Compound, Space group, Case, Method, Calculated smallest valence-to-conduction band gap at the same k-point [eV], experimental value
beta-gallia(100) surface, "C2/m, No. 12", film thickness 12.1 Å, PW91, 2.014, "bulk Ga2O3 (β, C2/m): smallest direct gap = 4.9 eV (ARPES)"